Q: What does optB88-vdW//rev-vdW-DF2 give for *CH$_{3}$OH → *CH$_{2}$OH + *H on Mo(110) predosed with iodine to 6.2 atoms nm⁻² (periodic surface cell of 1.12 square nanometres) (remark: the same calculation in rev-vdW-DF2 missed its lab check on clean surfaces' barriers)?
A: The activation energy from the adsorbed reactant is 1.20 eV, the E$_{a}$ of the reverse step, with the products adsorbed apart as the reference is 1.02 eV, the transition-state energy relative to the gas-phase reactant is 0.62 eV and the ΔΔE_TS (covered − clean, each vs. gas phase) is 0.71 eV.

Task: estimate the r2SCAN molecular dynamics result for the recoil ejection of AlF from the surface of AlN(0001), with NH2 on three in four of the top Al atoms and NH3 on the rest, then modified (NH2 replaced by F: 1.0 per nm²) (outward-normal kick to AlF (3× Al-N surface bonds, Al at −2.52 Å relative to the highest atom), 1.00 nm² cell area, 0 K, one trajectory, 15.69 eV recoil, fragment comprising the kicked atoms and ligands that remained bound to them, less any that dissociated) (remark: may be off, as the trajectory didn't conserve energy well).
Answer: force pulling the departing fragment back at t = 90.61 fs 1.59 eV/Å, force pulling the departing fragment back at t = 175.72 fs -1.49 eV/Å, force pulling the departing fragment back at t = 211.72 fs -0.78 eV/Å, force pulling the departing fragment back at t = 236.56 fs 0.68 eV/Å and force pulling the departing fragment back at t = 265.68 fs 3.58 eV/Å

Task: estimate the HISS result for oxygen-vacancy–sulfur complex near the interface of an amorphous SiO$_{2}$ film on amorphous InGaZnO$_{4}$ (1.6 Å from interface 1 on the amorphous SiO$_{2}$ side) (remark: one site in one model; the same calculation in HSE06 missed its lab check).
Answer: E(+2/0) − E$_{V}$, with E$_{V}$ of amorphous InGaZnO$_{4}$ 1.48 eV

Task: estimate the r2SCAN result for a Zn atom (bonded to 4 O; 3.76 Å from the defect) at an O vacancy (charge 0; the missing O was bonded to 1 In and 3 Zn; nearest metals Zn at 1.7 Å, Zn at 1.9 Å, Zn at 2.0 Å, In at 2.6 Å and Zn at 3.1 Å) in amorphous In-Zn oxide (In:Zn = 1:5) (remark: such values missed their lab check; a learned potential made the glass; it may ionize in a larger cell).
Answer: QCC C_Q for Zn-67 14.7 MHz and asymmetry parameter η of the electric field gradient tensor 0.70

Q: What does PBEsol give for a stepped Nb(110) surface with a single Sb adatom at a close-packed step (remark: the same calculation in r2SCAN+rVV10 missed its lab check on barriers)?
A: The upper-terrace surface diffusion activation energy, hop mechanism is 0.363 eV, the E$_{d}$ for hopping along the lower side of the step edge is 0.581 eV, the step-descent barrier by hopping, from the upper step edge is 1.094 eV, the Ehrlich–Schwoebel barrier for hopping (step-descent saddle energy minus terrace saddle energy) is 0.747 eV, the step-down diffusion barrier via atomic exchange, relative to the upper-edge site is 0.701 eV and the ES barrier for descent by exchange, E$_{saddle}$(step) − E$_{saddle}$(terrace) is 0.354 eV.

Q: What does r2SCAN give for a F–Sb defect pair (F$_{\mathrm{i}}$–Sb$_{\mathrm{Si}}$) in elemental silicon (total magnetic moment 0 μB for q = +2 and 1 μB for q = +1) (remark: one charge is never the lowest (negative U); the pair isn't bound at some charges; such barriers missed their lab check, and real ones can be far lower)?
A: The classical hole-capture energy barrier from the crossing of the configuration-coordinate curves, initial charge +1 is 0.10 eV.

Q: What does RPBE//rev-vdW-DF2 give for the dissociation of adsorbed TiBr$_{4}$ into adsorbed TiBr$_{3}$ and Br on the Si-terminated C54-TiSi$_{2}$(111) surface precovered with 3.7 N(CH$_{3}$)$_{2}$/nm² (periodic surface cell of 1.36 square nanometres) (remark: the surface itself rearranges; the layer rearranges into a higher form than its reference, and a lower one may exist; the barrier may be far too high, as the top wasn't joined to the reactant; no saddle, as the path falls straight to the products)?
A: The maximum energy along the proposed reaction path, relative to the gas-phase reactant is 2.75 eV.

Task: estimate the RPBE//rev-vdW-DF2 result for adsorbed CH$_{3}$C(CH)CH$_{2}$ on the Al/Cu-terminated (001) facet of the η2 phase of CuAl (lattice parameters a > c > b) (remark: the same calculation in rev-vdW-DF2 missed its lab check).
Answer: formation energy with CH$_{4}$(g) and H$_{2}$(g) as reference states 4.13 eV